Computed values

| crystal | space group | method | formation enthalpy [eV/atom] |
|---|---|---|---|
| Sr2AgMg | Amm2 | DFT-PBEsol | -0.14 |
| ScC₃O₆H₃ | R3m | MACE-MPA-0 (machine-learned potential) | -1.51 |
| In₂Zn₆N | Fm-3m | DFT-PBEsol | 0.19 |
| Cd₄MgSe₃Te₂ | R3m | PET-MAD-S 1.6 (machine-learned potential) | -0.80 |